Simulation summary

1. monoclinic (P21/c) Hf0.5Zr0.5O2 with La on 6.25% of the cation sites, Y on 6.25% of the cation sites and compensating vacancies on 3.12% of the O sites, stress-free, one quasi-random Hf14Zr14La2Y2O62 cell: PBEsol (remark: not checked against measurements) shortest pseudocubic lattice parameter 5.157 angstrom, middle pseudocubic lattice parameter 5.230 angstrom, longest edge of the pseudocubic cell 5.310 angstrom
2. charge-compensated In-doped tetragonal HfO2 (P42/nmc) with In on 6.25% of cation sites and vacancies on 1.56% of O sites, εxx = εyy = 0% referred to the polar phase's (111) plane, this phase's own lowest-energy orientation, one SQS realization, Hf30In2O63: r2SCAN+rVV10 (remark: not checked against measurements; the tetragonal cell is distorted, and is tetragonal only on average) shortest pseudocubic lattice parameter 5.052 angstrom, middle pseudocubic lattice parameter 5.072 angstrom, longest edge of the pseudocubic cell 5.184 angstrom
3. Mg-doped antipolar orthorhombic Pbca HfO2 with 3.12% Mg on the cation sites and 1.56% charge-compensating O vacancies on the O sites, εxx = εyy = -3% referred to the polar phase's (111) plane, this phase's own lowest-energy orientation, one SQS realization, Hf31MgO63: PBEsol (remark: not checked against measurements) shortest pseudocubic lattice parameter 4.945 angstrom, middle pseudocubic lattice parameter 5.009 angstrom, longest edge of the pseudocubic cell 5.156 angstrom
4. ZrO2 + 6.25 at.% Ge (cation basis), orthorhombic Pbca, antipolar, εxx = εyy = -3% referred to the polar phase's (111) plane, this phase's own lowest-energy orientation, one SQS realization, Zr30Ge2O64: LDA (remark: not checked against measurements) shortest pseudocubic lattice parameter 4.929 angstrom, middle pseudocubic lattice parameter 4.969 angstrom, longest edge of the pseudocubic cell 5.146 angstrom
5. monoclinic (P21/c) Hf0.5Zr0.5O2 with Gd on 6.25% of the cation sites and compensating vacancies on 1.56% of the O sites, clamped to the polar phase's (001) plane at +3% biaxial strain, in its own lowest orientation, one quasi-random Hf15Zr15Gd2O63 cell: LDA (remark: not checked against measurements) shortest pseudocubic lattice parameter 5.082 angstrom, middle pseudocubic lattice parameter 5.166 angstrom, longest edge of the pseudocubic cell 5.369 angstrom
6. Ba-doped antipolar orthorhombic Pbca ZrO2 with 6.25% Ba on the cation sites and 3.12% charge-compensating O vacancies on the O sites, zero external stress, random alloy modelled by one Zr30Ba2O62 SQS: r2SCAN+rVV10 (remark: not checked against measurements) shortest pseudocubic lattice parameter 5.029 angstrom, middle pseudocubic lattice parameter 5.150 angstrom, longest edge of the pseudocubic cell 5.305 angstrom
7. polar Pca2₁ orthorhombic ZrO2, film constrained in plane to the (001) net of the polar phase, biaxially strained by +3%, in its own energetically favored orientation: r2SCAN+rVV10 (remark: not checked against measurements) shortest pseudocubic lattice parameter 4.970 angstrom, middle pseudocubic lattice parameter 5.213 angstrom, longest edge of the pseudocubic cell 5.429 angstrom
8. tetragonal (P42/nmc) Hf0.5Zr0.5O2 with Nb on 12.5% of the cation sites and N on 6.25% of the anion sites, stress-free, one quasi-random Hf14Zr14Nb4O60N4 cell: LDA (remark: not checked against measurements) shortest pseudocubic lattice parameter 5.012 angstrom, middle pseudocubic lattice parameter 5.014 angstrom, longest edge of the pseudocubic cell 5.127 angstrom
9. monoclinic (P21/c) HfO2, clamped to the polar phase's (101) plane at 0% biaxial strain, in its own lowest orientation: PBEsol (remark: not checked against measurements; the monoclinic phase is strongly distorted) shortest pseudocubic lattice parameter 5.018 angstrom, middle pseudocubic lattice parameter 5.139 angstrom, longest edge of the pseudocubic cell 5.503 angstrom
10. antipolar orthorhombic (Pbca) ZrO2 with Sr on 3.12% of the cation sites and compensating vacancies on 1.56% of the O sites, stress-free, one quasi-random Zr31SrO63 cell: PBEsol (remark: not checked against measurements) shortest pseudocubic lattice parameter 5.028 angstrom, middle pseudocubic lattice parameter 5.099 angstrom, longest edge of the pseudocubic cell 5.260 angstrom
11. charge-compensated Gd-doped tetragonal ZrO2 (P42/nmc) with Gd on 6.25% of cation sites and vacancies on 1.56% of O sites, εxx = εyy = 0% referred to the polar phase's (111) plane, this phase's own lowest-energy orientation, one SQS realization, Zr30Gd2O63: r2SCAN+rVV10 (remark: not checked against measurements) shortest pseudocubic lattice parameter 5.100 angstrom, middle pseudocubic lattice parameter 5.113 angstrom, longest edge of the pseudocubic cell 5.207 angstrom
12. defective monoclinic HfO2 (P21/c) containing non-charge-compensated O vacancies, 3.12% of O sites, in-plane lattice fixed to that of the (111)-oriented polar phase under +2% biaxial strain, own lowest-energy orientation, Hf32O62 supercell: LDA (remark: not checked against measurements) shortest pseudocubic lattice parameter 4.872 angstrom, middle pseudocubic lattice parameter 5.037 angstrom, longest edge of the pseudocubic cell 5.259 angstrom
13. vanadium-doped tetragonal Hf0.5Zr0.5O2 (P42/nmc), 12.5% of cation sites occupied by V, with compensating vacancies on 3.12% of cation sites, zero external stress, random alloy modelled by one Zr14Hf13V4O64 SQS: r2SCAN (remark: not checked against measurements; the tetragonal cell is distorted, and is tetragonal only on average) shortest pseudocubic lattice parameter 5.057 angstrom, middle pseudocubic lattice parameter 5.065 angstrom, longest edge of the pseudocubic cell 5.273 angstrom
14. tetragonal (P42/nmc) HfO2 doped with 6.25 at.% Si (cation basis), εxx = εyy = +1% referred to the polar phase's (111) plane, this phase's own lowest-energy orientation, one SQS realization, Hf30Si2O64: r2SCAN (remark: not checked against measurements; the tetragonal cell is distorted, and is tetragonal only on average) shortest pseudocubic lattice parameter 5.015 angstrom, middle pseudocubic lattice parameter 5.109 angstrom, longest edge of the pseudocubic cell 5.207 angstrom
15. non-polar Pbcn phase of HfO2 with 3.12% of the cations replaced by Ti, zero external stress, random alloy modelled by one Hf31TiO64 SQS: r2SCAN (remark: not checked against measurements) shortest pseudocubic lattice parameter 4.895 angstrom, middle pseudocubic lattice parameter 5.211 angstrom, longest edge of the pseudocubic cell 5.733 angstrom
16. monoclinic (P21/c) HfO2 with La on 6.25% of the cation sites and compensating vacancies on 1.56% of the O sites, clamped to the polar phase's (001) plane at -1% biaxial strain, in its own lowest orientation, one quasi-random Hf30La2O63 cell: r2SCAN (remark: not checked against measurements) shortest pseudocubic lattice parameter 5.006 angstrom, middle pseudocubic lattice parameter 5.228 angstrom, longest edge of the pseudocubic cell 5.336 angstrom